First-principles data

hexagonal YAuZn [P6$_{3}$/mmc] / r2SCAN meta-GGA / density of states at the Fermi level: 0.64 per eV per atom